First-principles data

α-Ga<sub>2</sub>O<sub>3</sub>, Mn atom occupying a Ga lattice site, 1 × 10^20 defects per cm^3, each with charge +1 and 3 unpaired electrons, no scattering by free carriers, mean over crystal directions; PBEsol (partly with r²SCAN force constants) + T-matrix and Boltzmann transport (remark: the same calculation in r2SCAN missed its lab check on dopants that give free carriers; the defect's scattering is probably a little low; leaves out scattering by the defect's spin or reorientation); phonon heat conductivity at a temperature of 200 K: 24.6 W m⁻¹ K⁻¹; phonon heat conductivity at a temperature of 400 K: 10.6 W m⁻¹ K⁻¹; phonon heat conductivity at a temperature of 600 K: 6.94 W m⁻¹ K⁻¹